clean Ru(0001) surface, bis(cyclopentadienyl)cobalt adsorbed on a full inhibitor layer of acetylacetone (enol) (bound by Hacac → C5H7O2* + ½ H2; 2.5 per nm²), less one molecule per cell,, 1.57 nm² cell
functional: r2SCAN+rVV10
shortest C–Ru distance between the molecule and the surface (C in the molecule, Ru in the surface): 2.91 Å
Co height of the precursor above the pristine layer's top heavy atom: 2.1 Å
Bader net charge of the adsorbate: 0.30 e

disordered RuO2 layer on Ru(0001), with 3.8 OH per nm² (a model of ruthenium's native oxide), tris(acetylacetonato)ruthenium adsorbed, 1.57 nm² cell
functional: r2SCAN+rVV10
remark: one patch of a glass that a learned potential made
shortest C–Ru distance between the molecule and the surface (C in the molecule, Ru in the surface): 2.29 Å
shortest O–H distance between the molecule and the surface (O in the molecule, H in the surface): 1.86 Å
increase in d(C-C) over its gas-phase value for the adsorbed molecule's most stretched C-C bond: 5 %
Bader net charge of the adsorbate: 0.42 e